Simulation summary

A Ti monovacancy (VTi) in cubic TiSr6O8 [Fm-3m] was studied in r²SCAN with HSE06 band edges, where its unpaired-spin count for q = +2 equals 2.